Relaxed structures from a DFT study of Si substituting for Hf at the (110) twin boundary in monoclinic HfO2

They can include metastable forms and reference structures, such as a clean host or a free molecule. Learned potentials proposed many of the starting structures, and made any amorphous part.

A slab (107 Hf, 216 O and 1 Si atoms), relaxed in r2SCAN:
324
Lattice="9.7484 7.2311 0 -6.1364 7.2311 0 0 0 44.69" pbc="T T F"
O -2.533 4.379 5.574
O 2.541 5.991 6.526
O 1.825 13.113 6.513
Hf 7.151 7.667 7.142
Hf -2.507 3.753 7.237
O -4.495 7.152 7.168
Hf 1.766 7.826 7.157
O 3.099 9.628 7.325
O -1.258 2.102 7.424
Hf 2.722 4.264 7.38
O 5.423 6.731 7.357
O 0.07 6.899 7.385
O -2.333 9.463 7.354
O 0.559 9.694 7.39
Hf 1.897 11.341 7.376
O 1.438 2.521 7.532
O 5.894 9.425 7.469
Si -3.646 8.472 7.625
O -3.835 4.572 8.724
O 4.14 4.581 8.747
O -1.161 4.574 8.818
O 3.312 11.923 8.76
O 1.472 4.619 8.876
Hf 4.515 9.995 8.876
O 0.631 11.76 8.893
Hf -0.035 2.756 9.037
Hf -5.012 6.331 9.024
O 7.276 7.265 9.034
O 1.974 7.38 9.017
Hf -0.744 10.005 9.008
O -3.379 7.786 9.1
Hf 0.076 6.269 9.253
Hf 5.398 6.276 9.257
O 0.071 0.77 9.544
O 4.567 8.094 9.647
O -0.705 8.111 9.692
O 2.745 9.808 10.211
O -1.732 2.519 10.277
O -2.463 9.877 10.348
Hf -2.637 4.353 10.552
Hf 1.885 11.599 10.65
Hf 2.671 4.363 10.677
Hf 8.093 7.749 10.845
Hf 2.798 7.844 10.835
O 5.376 10.445 10.828
O 0.938 3.148 10.878
O -3.961 6.152 10.91
Hf -2.467 7.857 10.892
O 0.124 10.406 10.885
O -1.34 6.032 10.986
O 3.97 6.011 10.983
O 1.329 6.118 11.084
O 6.636 6.083 11.105
O 3.137 13.232 11.064
O 6.779 8.256 12.445
O -0.32 1.064 12.484
O -3.808 8.25 12.456
O -1.153 8.31 12.535
O 1.491 8.274 12.456
O 4.129 8.303 12.487
O 2.667 3.947 12.642
O -2.601 3.952 12.565
Hf -5.236 6.515 12.65
O 1.879 11.143 12.622
Hf 0.059 6.527 12.707
Hf 5.349 6.529 12.708
Hf 5.411 9.986 12.826
Hf 0.934 2.732 12.895
Hf 0.114 9.982 12.883
O 0.038 4.536 13.196
O 5.337 4.54 13.209
O 4.523 11.779 13.198
O -1.713 6.273 13.908
O 3.596 6.28 13.924
O 2.77 13.509 13.915
Hf -2.61 8.075 14.248
Hf 2.693 8.086 14.229
Hf 7.987 8.071 14.222
Hf -1.714 4.281 14.393
Hf 3.597 4.286 14.435
Hf 2.768 11.521 14.425
O -4.352 6.874 14.495
O 0.95 6.871 14.502
O 6.254 6.865 14.502
O -0.489 2.507 14.614
O -1.332 9.748 14.639
O 3.974 9.745 14.61
O 6.619 9.808 14.642
O 2.16 2.563 14.678
O 1.326 9.801 14.682
O -2.982 4.724 16.055
O 2.314 4.728 16.071
O -0.34 4.772 16.107
O 4.961 4.775 16.122
O 1.478 11.962 16.066
O 4.122 12 16.113
O -2.619 7.653 16.238
O 2.672 7.661 16.233
O 7.969 7.665 16.23
Hf 0.88 3.007 16.318
Hf 0.044 10.236 16.316
Hf 5.343 10.234 16.296
Hf -4.36 6.441 16.497
Hf 0.937 6.44 16.509
Hf 6.237 6.441 16.511
O 0.863 1.004 16.796
O 0.021 8.234 16.797
O 5.317 8.233 16.786
O -0.82 2.76 17.59
O -1.663 9.99 17.596
O 3.637 9.99 17.584
Hf -1.767 4.544 17.852
Hf 3.533 4.544 17.868
Hf 2.693 11.771 17.863
Hf -1.705 7.981 18.035
Hf 3.59 7.985 18.026
Hf 8.884 7.982 18.028
O 1.835 3.29 18.092
O 0.996 10.52 18.091
O 6.289 10.517 18.081
O -0.501 6.213 18.244
O 4.794 6.218 18.247
O 3.95 13.446 18.241
O -3.149 6.264 18.276
O 2.147 6.266 18.279
O 7.442 6.267 18.278
O 0.506 1.182 19.739
O -2.965 8.397 19.702
O -0.335 8.413 19.741
O 2.332 8.399 19.7
O 4.961 8.415 19.738
O 7.626 8.397 19.7
O -1.84 4.213 19.879
O 3.454 4.214 19.888
Hf -4.415 6.68 19.924
Hf 0.881 6.68 19.927
Hf 6.175 6.682 19.928
O 2.614 11.443 19.885
Hf 1.752 2.918 20.091
Hf 0.912 10.15 20.09
Hf 6.208 10.152 20.083
O 0.776 4.671 20.314
O 6.07 4.672 20.313
O 5.229 11.902 20.31
O -0.7 6.489 21.462
O 4.597 6.49 21.464
Hf -1.786 8.213 21.501
Hf 3.51 8.214 21.498
Hf 8.804 8.213 21.498
O 3.754 13.72 21.462
Hf -0.831 4.414 21.716
Hf 4.465 4.414 21.721
O -3.38 6.861 21.662
O 1.916 6.863 21.663
O 7.211 6.862 21.664
Hf 3.624 11.645 21.72
O 0.325 2.649 21.826
O 2.96 2.711 21.803
O -0.516 9.88 21.827
O 2.119 9.943 21.802
O 4.779 9.88 21.825
O 7.414 9.944 21.797
O 0.774 4.772 23.185
O 6.07 4.772 23.187
O 5.228 12.003 23.185
Hf 1.818 3.088 23.462
O -1.831 4.488 23.535
O 3.463 4.49 23.537
Hf 0.978 10.318 23.462
Hf 6.274 10.318 23.459
O 2.623 11.719 23.536
Hf -3.903 6.705 23.622
Hf 1.392 6.705 23.622
Hf 6.687 6.706 23.623
O -2.262 8.112 23.555
O 3.033 8.113 23.555
O 8.327 8.115 23.555
O 1.186 1.158 23.898
O 0.345 8.389 23.899
O 5.64 8.39 23.899
O -2.76 6.325 25.282
O -0.101 6.263 25.258
O 2.535 6.325 25.283
O 5.194 6.263 25.258
O 7.83 6.326 25.282
O 4.353 13.494 25.258
Hf -0.415 0.797 25.37
O 2.328 3.25 25.424
Hf -1.257 8.028 25.371
Hf 4.038 8.028 25.371
O 1.486 10.481 25.424
O 6.78 10.481 25.423
O -0.289 2.871 25.633
Hf -1.371 4.597 25.593
Hf 3.924 4.597 25.594
O -1.13 10.101 25.633
O 4.163 10.101 25.635
Hf 3.083 11.828 25.594
O 1.192 1.055 26.772
O 0.351 8.286 26.773
O 5.646 8.286 26.772
Hf -3.968 6.532 26.993
Hf 1.327 6.532 26.994
Hf 6.622 6.532 26.994
Hf 1.29 3.066 27.158
O -2.266 7.825 27.204
O 3.029 7.824 27.205
O 8.324 7.825 27.204
Hf 0.449 10.297 27.158
Hf 5.744 10.297 27.157
O 0.077 4.799 27.347
O 5.372 4.799 27.347
O 4.53 12.03 27.347
O -2.553 4.778 27.39
O 2.741 4.779 27.39
O 1.9 12.01 27.39
O -0.091 2.599 28.84
O 2.558 2.645 28.812
O -0.932 9.83 28.841
O 4.363 9.831 28.841
O 1.717 9.876 28.812
O 7.012 9.876 28.812
O -3.887 6.902 28.993
O 1.408 6.902 28.994
O 6.703 6.902 28.993
Hf -1.299 4.362 29.067
Hf 3.996 4.362 29.068
Hf 3.155 11.593 29.067
Hf -2.194 8.159 29.232
Hf 3.101 8.159 29.232
Hf 8.396 8.159 29.232
O -1.247 6.375 29.487
O 4.048 6.375 29.487
O 3.207 13.606 29.487
O 0.43 4.615 30.295
O 5.725 4.615 30.295
O 4.883 11.846 30.295
Hf 1.351 2.822 30.572
Hf 0.51 10.053 30.572
Hf 5.804 10.054 30.572
Hf -4.85 6.624 30.755
Hf 0.444 6.624 30.756
Hf 5.739 6.624 30.756
O -2.214 4.048 30.862
O 3.081 4.048 30.862
O 2.239 11.279 30.862
O 0.073 1.157 30.97
O -3.418 8.329 31.028
O 1.877 8.329 31.028
O 7.172 8.329 31.028
O -0.769 8.388 30.97
O 4.526 8.388 30.97
O -0.925 6.128 32.447
O 4.369 6.128 32.447
O -3.567 6.164 32.417
O 1.728 6.164 32.417
O 7.023 6.164 32.417
O 3.528 13.36 32.447
O 1.365 3.245 32.582
O 0.524 10.476 32.582
O 5.819 10.476 32.581
Hf -2.155 7.886 32.702
Hf 3.14 7.886 32.702
Hf 8.434 7.886 32.702
Hf -2.195 4.46 32.89
Hf 3.099 4.46 32.89
Hf 2.258 11.692 32.89
O -1.287 2.66 33.132
O -2.129 9.892 33.132
O 3.166 9.892 33.132
O 0.405 0.904 33.928
O -0.436 8.135 33.928
O 4.859 8.135 33.928
Hf -4.782 6.343 34.141
Hf 0.513 6.343 34.141
Hf 5.808 6.343 34.141
Hf 0.422 2.934 34.332
Hf -0.42 10.165 34.332
Hf 4.875 10.165 34.332
O -3.082 7.592 34.488
O 2.213 7.592 34.488
O 7.508 7.592 34.488
O -0.762 4.694 34.568
O 4.533 4.694 34.568
O 3.691 11.926 34.568
O -3.418 4.605 34.664
O 1.877 4.605 34.664
O 1.035 11.836 34.664
O 1.659 2.407 35.986
O 0.818 9.638 35.986
O 6.113 9.638 35.986
O -0.967 2.506 36.102
O -1.809 9.737 36.103
O 3.486 9.737 36.102
O -4.726 6.644 36.173
O 0.569 6.644 36.173
O 5.864 6.644 36.173
Hf -2.228 4.181 36.419
Hf 3.067 4.181 36.419
Hf 2.225 11.412 36.419
Hf -3.082 8.017 36.576
Hf 2.213 8.017 36.576
Hf 7.508 8.017 36.576
O -2.099 6.212 36.689
O 3.196 6.212 36.689
O 2.355 13.443 36.689
Hf 0.502 2.609 37.681
Hf -0.34 9.84 37.681
Hf 4.955 9.84 37.681
O -0.563 4.452 37.845
O 4.731 4.452 37.845
Hf -0.446 6.522 37.805
Hf 4.849 6.522 37.805
O 3.89 11.683 37.845
Hf 4.008 13.754 37.805
O 2.03 3.845 38.043
O 1.189 11.076 38.043
O 6.484 11.076 38.043
O -0.779 0.971 38.125
O -1.621 8.202 38.125
O 3.674 8.202 38.125
O -4.407 8.108 38.186
O 0.888 8.108 38.186
O 6.183 8.108 38.186

A slab (108 Hf and 216 O atoms), relaxed in r2SCAN:
324
Lattice="9.7484 7.2311 0 -6.1364 7.2311 0 0 0 44.69" pbc="T T F"
O -2.724 5.874 6.498
O 2.573 5.875 6.498
O 7.868 5.875 6.498
Hf -3.424 7.718 7.148
Hf 1.871 7.719 7.148
Hf 7.167 7.719 7.148
O -1.297 2.355 7.305
O -2.138 9.586 7.306
O 3.157 9.586 7.306
O 1.49 2.414 7.368
Hf -2.547 4.08 7.358
Hf 2.748 4.08 7.358
O -5.17 6.879 7.369
O 0.126 6.879 7.369
O 5.421 6.879 7.37
O 0.649 9.645 7.368
O 5.944 9.645 7.368
Hf 1.907 11.312 7.358
O 1.444 4.517 8.835
O -1.181 4.59 8.805
O 4.114 4.59 8.806
O 0.603 11.748 8.835
O 5.897 11.748 8.835
O 3.272 11.821 8.806
Hf 0.066 2.73 8.881
Hf -0.776 9.961 8.88
Hf 4.519 9.961 8.881
O -3.249 7.283 9.008
O 2.045 7.282 9.008
O 7.34 7.281 9.008
Hf -5.187 6.253 9.258
Hf 0.108 6.253 9.257
Hf 5.403 6.253 9.257
O 0.156 0.859 9.667
O -0.685 8.091 9.668
O 4.61 8.091 9.668
O -1.743 2.522 10.198
O -2.585 9.753 10.198
O 2.71 9.754 10.199
Hf -2.616 4.322 10.631
Hf 2.679 4.323 10.631
Hf 1.837 11.554 10.631
Hf -2.49 7.813 10.849
Hf 2.805 7.813 10.849
Hf 8.1 7.812 10.849
O 0.903 3.201 10.876
O 0.062 10.432 10.877
O 5.358 10.432 10.877
O -1.306 6 10.99
O 3.989 6 10.991
O 3.148 13.232 10.991
O -3.947 6.093 11.07
O 1.347 6.093 11.071
O 6.642 6.093 11.071
O -3.818 8.253 12.444
O 1.478 8.253 12.444
O 6.773 8.253 12.444
O -0.334 1.061 12.496
O -1.175 8.292 12.496
O 4.12 8.292 12.497
O -2.569 3.887 12.599
O 2.725 3.888 12.598
O 1.884 11.119 12.598
Hf -5.24 6.513 12.698
Hf 0.054 6.513 12.698
Hf 5.35 6.513 12.698
Hf 0.941 2.735 12.857
Hf 0.1 9.966 12.856
Hf 5.395 9.966 12.856
O 0.069 4.541 13.23
O 5.363 4.54 13.23
O 4.522 11.771 13.23
O -1.722 6.259 13.896
O 3.573 6.259 13.896
O 2.732 13.49 13.896
Hf -2.613 8.073 14.229
Hf 2.682 8.073 14.229
Hf 7.977 8.073 14.229
Hf -1.7 4.274 14.422
Hf 3.595 4.274 14.422
Hf 2.754 11.505 14.422
O -4.362 6.881 14.506
O 0.933 6.881 14.506
O 6.228 6.881 14.506
O -0.488 2.499 14.619
O -1.329 9.73 14.619
O 3.966 9.73 14.62
O 2.165 2.563 14.669
O 1.323 9.794 14.67
O 6.618 9.794 14.67
O -2.985 4.723 16.061
O 2.31 4.723 16.061
O -0.341 4.768 16.113
O 4.953 4.768 16.113
O 1.468 11.955 16.061
O 4.112 11.999 16.113
O -2.616 7.643 16.228
O 2.679 7.643 16.228
O 7.974 7.643 16.228
Hf 0.882 2.999 16.306
Hf 0.041 10.23 16.306
Hf 5.335 10.23 16.306
Hf -4.36 6.435 16.508
Hf 0.935 6.435 16.508
Hf 6.23 6.435 16.508
O 0.868 1.001 16.803
O 0.027 8.232 16.803
O 5.322 8.232 16.803
O -0.831 2.752 17.58
O -1.672 9.983 17.58
O 3.623 9.983 17.579
Hf -1.768 4.539 17.86
Hf 3.527 4.539 17.86
Hf 2.685 11.77 17.86
Hf -1.709 7.979 18.028
Hf 3.586 7.979 18.027
Hf 8.881 7.979 18.028
O 1.825 3.293 18.089
O 0.983 10.524 18.088
O 6.278 10.524 18.089
O -0.505 6.21 18.243
O 4.79 6.21 18.243
O 3.949 13.442 18.243
O -3.151 6.262 18.279
O 2.144 6.262 18.279
O 7.439 6.262 18.279
O 0.501 1.183 19.738
O -2.97 8.398 19.697
O -0.341 8.414 19.738
O 2.325 8.398 19.697
O 4.954 8.414 19.738
O 7.62 8.398 19.697
O -1.839 4.204 19.881
O 3.456 4.204 19.881
Hf -4.42 6.68 19.925
Hf 0.875 6.68 19.925
Hf 6.17 6.68 19.925
O 2.615 11.435 19.881
Hf 1.75 2.917 20.088
Hf 0.909 10.148 20.088
Hf 6.204 10.148 20.088
O 0.777 4.672 20.317
O 6.072 4.672 20.317
O 5.231 11.903 20.317
O -0.71 6.486 21.452
O 4.584 6.486 21.452
Hf -1.79 8.214 21.495
Hf 3.505 8.214 21.495
Hf 8.8 8.214 21.495
O 3.743 13.717 21.452
Hf -0.833 4.413 21.718
Hf 4.462 4.413 21.718
O -3.389 6.869 21.663
O 1.906 6.87 21.663
O 7.201 6.869 21.663
Hf 3.621 11.644 21.718
O 0.323 2.648 21.827
O 2.958 2.712 21.804
O -0.518 9.879 21.827
O 2.117 9.944 21.804
O 4.776 9.879 21.827
O 7.412 9.943 21.804
O 0.768 4.776 23.187
O 6.063 4.776 23.187
O 5.222 12.007 23.187
Hf 1.816 3.092 23.462
O -1.838 4.498 23.534
O 3.457 4.498 23.534
Hf 0.974 10.323 23.462
Hf 6.269 10.323 23.462
O 2.616 11.729 23.534
Hf -3.897 6.706 23.625
Hf 1.397 6.706 23.625
Hf 6.692 6.706 23.625
O -2.253 8.107 23.552
O 3.042 8.107 23.552
O 8.337 8.107 23.552
O 1.194 1.16 23.902
O 0.353 8.391 23.902
O 5.648 8.391 23.902
O -2.755 6.329 25.286
O -0.096 6.267 25.26
O 2.54 6.329 25.286
O 5.199 6.267 25.26
O 7.835 6.329 25.286
O 4.357 13.498 25.26
Hf -0.411 0.801 25.371
O 2.334 3.25 25.424
Hf -1.252 8.032 25.371
Hf 4.043 8.032 25.37
O 1.493 10.482 25.424
O 6.788 10.482 25.424
O -0.281 2.876 25.627
Hf -1.367 4.601 25.592
Hf 3.928 4.601 25.592
O -1.123 10.107 25.627
O 4.172 10.107 25.627
Hf 3.086 11.832 25.592
O 1.194 1.059 26.776
O 0.352 8.29 26.776
O 5.647 8.29 26.776
Hf -3.964 6.537 26.995
Hf 1.331 6.537 26.995
Hf 6.626 6.537 26.995
Hf 1.295 3.07 27.157
O -2.264 7.833 27.204
O 3.031 7.833 27.204
O 8.325 7.833 27.204
Hf 0.453 10.301 27.157
Hf 5.748 10.302 27.157
O 0.081 4.802 27.347
O 5.376 4.802 27.347
O 4.534 12.033 27.347
O -2.549 4.782 27.389
O 2.746 4.782 27.389
O 1.904 12.014 27.389
O -0.087 2.606 28.841
O 2.562 2.651 28.813
O -0.929 9.837 28.841
O 4.366 9.837 28.841
O 1.72 9.882 28.813
O 7.015 9.882 28.813
O -3.881 6.905 28.995
O 1.414 6.905 28.995
O 6.709 6.905 28.995
Hf -1.295 4.368 29.067
Hf 4 4.368 29.067
Hf 3.159 11.599 29.067
Hf -2.19 8.165 29.232
Hf 3.105 8.165 29.232
Hf 8.4 8.165 29.232
O -1.241 6.381 29.485
O 4.054 6.381 29.485
O 3.212 13.612 29.485
O 0.432 4.621 30.297
O 5.727 4.621 30.297
O 4.886 11.852 30.297
Hf 1.354 2.829 30.572
Hf 0.513 10.06 30.572
Hf 5.808 10.06 30.572
Hf -4.847 6.631 30.756
Hf 0.448 6.631 30.756
Hf 5.743 6.631 30.756
O -2.212 4.056 30.862
O 3.083 4.056 30.862
O 2.242 11.287 30.862
O 0.077 1.163 30.97
O -3.415 8.336 31.028
O 1.88 8.336 31.028
O 7.175 8.336 31.028
O -0.765 8.394 30.97
O 4.53 8.394 30.97
O -0.922 6.136 32.447
O 4.372 6.136 32.447
O -3.564 6.172 32.418
O 1.731 6.172 32.418
O 7.026 6.172 32.418
O 3.531 13.367 32.447
O 1.369 3.251 32.582
O 0.528 10.482 32.582
O 5.823 10.482 32.582
Hf -2.152 7.893 32.702
Hf 3.143 7.893 32.702
Hf 8.438 7.893 32.702
Hf -2.192 4.468 32.89
Hf 3.103 4.468 32.89
Hf 2.261 11.699 32.89
O -1.283 2.668 33.131
O -2.125 9.899 33.131
O 3.17 9.899 33.131
O 0.408 0.911 33.929
O -0.434 8.142 33.929
O 4.861 8.142 33.929
Hf -4.778 6.351 34.141
Hf 0.517 6.351 34.141
Hf 5.811 6.351 34.141
Hf 0.425 2.942 34.331
Hf -0.416 10.173 34.331
Hf 4.879 10.173 34.331
O -3.08 7.6 34.488
O 2.215 7.6 34.488
O 7.51 7.6 34.488
O -0.759 4.702 34.568
O 4.536 4.702 34.568
O 3.695 11.933 34.568
O -3.415 4.613 34.664
O 1.88 4.613 34.664
O 1.039 11.844 34.664
O 1.662 2.415 35.986
O 0.821 9.646 35.986
O 6.116 9.646 35.986
O -0.964 2.515 36.103
O -1.806 9.746 36.103
O 3.489 9.746 36.103
O -4.722 6.652 36.174
O 0.573 6.652 36.174
O 5.868 6.652 36.174
Hf -2.225 4.189 36.419
Hf 3.07 4.189 36.419
Hf 2.228 11.421 36.419
Hf -3.079 8.025 36.576
Hf 2.216 8.025 36.576
Hf 7.511 8.025 36.576
O -2.095 6.221 36.688
O 3.2 6.221 36.688
O 2.358 13.452 36.688
Hf 0.504 2.617 37.681
Hf -0.337 9.848 37.681
Hf 4.958 9.848 37.681
O -0.561 4.46 37.845
O 4.734 4.46 37.845
Hf -0.443 6.531 37.805
Hf 4.852 6.531 37.805
O 3.892 11.691 37.845
Hf 4.011 13.762 37.805
O -3.263 3.854 38.042
O 2.032 3.854 38.042
O 1.191 11.086 38.042
O -0.776 0.979 38.125
O -1.618 8.21 38.125
O 3.677 8.21 38.125
O -4.404 8.117 38.186
O 0.891 8.117 38.186
O 6.186 8.117 38.186
